Simulation summary

wurtzite MgTe, (11$\bar{2}$0) slab, 4.6 Å thick film by GGA-PBE => E$_{vac}$ − E$_{CBM}$ 3.02 eV
wurtzite InN, (11$\bar{2}$0) slab, 7.2 Å thick film by PBEsol+D3 => E$_{vac}$ − E$_{CBM}$ 4.75 eV [experiment: InN (P63mc): electron affinity 5.8 eV (approximate)]
MgTe$_3$ [P$\bar{4}$2$_1$m], (100) slab, 7.8 Å thick film by HSE (remark: doubtful: the cells may differ in a second way, such as a distortion that only some of them made, so their differences needn't come from the stated change) => E$_{vac}$ − E$_{CBM}$ 4.41 eV
WSeTe [P$\bar{3}$m1], two-dimensional (2D) nanosheet, 2L by HSE06@PBE => E$_{vac}$ − E$_{CBM}$ 3.79 eV
antifluorite Li$_2$Se [Fm$\bar{3}$m], (111) slab, 6.9 Å thick film by SCAN => E$_{vac}$ − E$_{CBM}$ 1.12 eV
WSSe [P$\bar{3}$m1], two-dimensional (2D) nanosheet, 4L by r²SCAN => E$_{vac}$ − E$_{CBM}$ 3.58 eV
MgHg$_2$S$_3$ [P3m1], (11$\bar{2}$0) slab, 8.2 Å thick film by GGA-PBEsol => E$_{vac}$ − E$_{CBM}$ 4.54 eV
SnGeSSe$_3$ [Pm], two-dimensional (2D) nanosheet, thickness 1 layer by r2SCAN+D3(BJ) (remark: doubtful) => E$_{vac}$ − E$_{CBM}$ 5.50 eV
AlN [F-43m], (110) surface, 7.8 Å film by LDA => E$_{vac}$ − E$_{CBM}$ 3.47 eV [experiment: AlN (P63mc): electron affinity 1.9 eV]
GaNbO4 [I-4m2], (100) surface, 3.8 Å film by GGA-PBEsol => E$_{vac}$ − E$_{CBM}$ 3.97 eV
CdCl$_2$ [R$\bar{3}$m], two-dimensional (2D) nanosheet, 5L by PBEsol+D3 => E$_{vac}$ − E$_{CBM}$ 4.58 eV
In5GaSe6, sheet by GGA-PBEsol (remark: doubtful) => E$_{vac}$ − E$_{CBM}$ 4.62 eV
PbSnO2 [P4mm], sheet, 2 layers by r²SCAN (remark: doubtful) => E$_{vac}$ − E$_{CBM}$ 1.52 eV
TiSnS4 [Imma], (110) surface, 10.2 Å film by GGA-PBE => E$_{vac}$ − E$_{CBM}$ 5.41 eV
Hf$_2$N$_2$O [C2/m], (100) slab, 4.4 Å thick film by GGA-PBEsol => E$_{vac}$ − E$_{CBM}$ 3.24 eV
Ge2Sc2SeTe4 [Cm], (010) surface, 8.6 Å film by GGA-PBEsol => E$_{vac}$ − E$_{CBM}$ 3.99 eV